Calculated properties

a-SiO2 slab with 4.1 surface OH per nm², (cyclopentadienyl)tris(dimethylamido)hafnium adsorbed on a full inhibitor layer of butyl(dimethylamino)dimethylsilane (bound by SiMe2(nBu)(NMe2) + H* → SiC6H15* + C2H7N; 2.1 per nm²), less one molecule per cell,, 1.45 nm² supercell / transition-state theory on optB88-vdW//r²SCAN+rVV10 (remark: not checked against measurements; one patch of a glass that a learned potential made; the slab has a lower form; with estimated vibrations) / Arrhenius activation energy of molecular desorption (250 °C): 1.23 eV / log10 of the rate constant of molecular desorption in s⁻¹ (150 °C): 4.4 / log10 of the rate constant of molecular desorption in s⁻¹ (250 °C): 7.3 / log10 of the rate constant of molecular desorption in s⁻¹ (350 °C): 9.1